{"formula": "AlMe2(OiPr) adsorbed on amorphous Al2O3 with 7.2 OH per nm²", "case": "molecularly adsorbed at 0.90 per nm²", "xc": "HSE06-D3//r2SCAN+rVV10", "remark": "not checked against measurements; one small patch, and a learned potential made the glass; counts from the monomer, though the vapour can be largely dimers; the surface is metastable, as it has a lower form; a bond of the surface opens", "adsorption energy (negative if bound) [eV]": -2.55}
{"formula": "Ru(acac)3 adsorbed on bare W(110)", "case": "coverage 0.67 per nm², intact", "xc": "rev-vdW-DF2", "remark": "the same calculation in r2SCAN+rVV10 missed its lab check; partly dissociated, with a bond stretched by over 18%; at best metastable, as a reacted form is lower in r2SCAN+rVV10", "adsorption energy (negative if bound) [eV]": -5.93}
{"formula": "InCl3 adsorbed on hydroxylated wurtzite ZnO(10-10), with 3.0 terminal OH, 3.0 bridging OH and 3.0 H2O per nm²", "case": "coverage 0.75 per nm², intact", "xc": "r2SCAN+rVV10", "remark": "not checked against measurements; counts from the monomer, though the vapour can be largely dimers; a bond of the surface opens", "adsorption energy (negative if bound) [eV]": -2.42}
{"formula": "SiMe3F adsorbed on bare NiAl(110)", "case": "coverage 1.08 per nm², intact", "xc": "rev-vdW-DF2", "remark": "the same calculation in r2SCAN+rVV10 missed its lab check", "adsorption energy (negative if bound) [eV]": -0.42}
{"formula": "CF/β-Si3N4(0001) with 6.0 NH2 and 6.0 NH per nm²", "case": "molecularly adsorbed at 0.67 per nm²", "xc": "ωB97M-V//r2SCAN+rVV10", "remark": "not checked against measurements; at best metastable, as a reacted form is lower in r2SCAN+rVV10", "adsorption energy (negative if bound) [eV]": -0.90}
{"formula": "NEt3 adsorbed on hydroxylated monoclinic HfO2(-111), with 2.3 terminal OH and 2.3 bridging OH per nm²", "case": "molecularly adsorbed at 0.76 per nm²", "xc": "HSE06-D3//r2SCAN+rVV10", "remark": "not checked against measurements", "adsorption energy (negative if bound) [eV]": -1.17}
{"formula": "SiH3CH2CHCH2 adsorbed on the Ni/Si-terminated NiSi(111) surface", "xc": "RPBE//rev-vdW-DF2", "remark": "the same calculation in rev-vdW-DF2 missed its lab check; some starts fell apart, so it may be short-lived", "adsorption energy E_ads (negative = bound) [eV]": -0.73, "formation energy relative to CH4(g), SiH4(g) and H2(g) [eV]": 2.64}
{"formula": "SF4 precursor or gas species adsorbed on hydroxylated anatase TiO2(001), terminal OH site density 4.7/nm²", "case": "molecularly adsorbed at 0.78 per nm²", "xc": "HSE06-D3//r2SCAN+rVV10", "remark": "not checked against measurements; the real surface's reconstruction is left out; at best metastable, as a reacted form is lower in r2SCAN+rVV10", "adsorption energy (negative if bound) [eV]": -0.52}
{"formula": "RuO4 adsorbed on Ru(0001) precovered with 7.9 CO per nm²", "case": "1.02 nm² cell", "xc": "optB88-vdW//rev-vdW-DF2", "remark": "the same calculation in rev-vdW-DF2 missed its lab check on clean surfaces; a bond is so stretched that an adsorbate may be little more than its pieces; an adsorbed state may be short-lived; it may split as it lands; a ligand has nearly left the adsorbed molecule", "adsorption energy E_ads (negative = bound) [eV]": -3.31, "E_ads − E_ads(clean surface), positive if weaker [eV]": 1.38}
{"formula": "MoF3 adsorbed on Si-terminated tetragonal MoSi2(112)", "xc": "RPBE//rev-vdW-DF2", "remark": "the same calculation in rev-vdW-DF2 missed its lab check", "adsorption energy E_ads (negative = bound) [eV]": -2.38, "E_form (ref. Mo(s), HF(g), H2(g)) [eV]": -1.43}
{"formula": "MoF6 adsorbed on bare Si0.5Ge0.5(100), with buckled dimers (p(2×2))", "case": "coverage 0.82 per nm², intact", "xc": "r2SCAN+rVV10", "remark": "this method missed its lab check; partly dissociated, with a bond stretched by over 18%; the gap nearly closes, so it's sensitive to the cell and method; one random arrangement of the alloy", "adsorption energy (negative if bound) [eV]": -2.57}
{"formula": "MeSH adsorbed on α-cristobalite SiO2(101) with 4.9 single silanols per nm²", "case": "molecularly adsorbed at 0.61 per nm²", "xc": "rev-vdW-DF2//r2SCAN+rVV10", "remark": "the same calculation in r2SCAN+rVV10 missed its lab check", "adsorption energy (negative if bound) [eV]": -0.51}
{"formula": "benzotriazole adsorbed on bare Mo(110)", "case": "molecularly adsorbed at 0.89 per nm²", "xc": "vdW-DF2", "remark": "the same calculation in r2SCAN+rVV10 missed its lab check", "adsorption energy (negative if bound) [eV]": -1.61}
{"formula": "CH3 adsorbed on the Hf/N-terminated HfN(100) surface", "xc": "optB88-vdW//rev-vdW-DF2", "remark": "the same calculation in rev-vdW-DF2 missed its lab check; the program warned about an electronic state", "adsorption energy E_ads (negative = bound) [eV]": -2.55, "E_f (vs. CH4(g), H2(g)) [eV]": -0.14}
{"formula": "SiH3N(CH3)2 adsorbed on Si-terminated CoSi2(111)", "xc": "r2SCAN+rVV10//rev-vdW-DF2", "remark": "the same calculation in rev-vdW-DF2 missed its lab check", "adsorption energy E_ads (negative = bound) [eV]": -1.15, "formation energy relative to CH4(g), NH3(g), SiH4(g) and H2(g) [eV]": 0.71}
{"formula": "CH3 adsorbed on Al-terminated θ-CuAl2(001) precovered with 10.9 O per nm²", "case": "1.46 nm² cell", "xc": "RPBE//rev-vdW-DF2", "remark": "the same calculation in rev-vdW-DF2 missed its lab check on clean surfaces; the surface itself rearranges; an adsorbed state may be short-lived; the layer has a lower arrangement that the search missed; may include a further rebuilding of the surface", "adsorption energy E_ads (negative = bound) [eV]": -2.22, "E_ads − E_ads(clean surface), positive if weaker [eV]": -0.27}